Computed values

crystal; space group; system; functional; volume per atom [A^3/atom]
monoclinic Co4 Ir1 Pd1 Pt2; P2/c, #13; 2 + 2 superlattice; GGA-PBEsol; 13